Computed values

Compound, Symmetry, Functional, Highest long-lived on-site d-electron moment in the paramagnetic (PM) phase [μ_B], Largest instantaneous d-shell magnetic moment [μ_B]
MoMnF5, C2/c, PBEsol+DMFT, 4.915, 4.923
PbFeC2O6, R-3m, PBEsol+DMFT, 3.832, 3.856